crystal	symmetry	theory	hole mass (harmonic mean over directions) [m_e]
orthorhombic In3Al2P4N	Imm2	HLE16	0.337